formula	system	method	remark	isotropic hyperfine interaction with the ²⁹Si nucleus [MHz]	²⁹Si anisotropic hyperfine parameter b (with A∥ = a + 2b) [MHz]
4H-silicon carbide	(F$_\text{i}$–Si$_\text{C}$) defect complex, 4H polytype, charge 0, spin 1/2, on the hexagonal site of C, about Cs symmetry, nucleus: Si with 4 C at 1.88 to 1.89 Å, 4.84 Å from the atom with the most spin	r2SCAN on HSE06 geometries	this charge is never the stable one; the isotropic part lacks core polarization	-15.8	-2.94
diamond cubic silicon	(Cr$_\text{i}$–Zn$_\text{Si}$) defect complex, charge 0, spin 2, about Cs symmetry, nucleus: Si with 4 Si at 2.33 to 2.36 Å, 4.86 Å from the atom with the most spin, mean of 2 alike	DFT-HSE06	the isotropic part lacks core polarization	-5.91	-0.19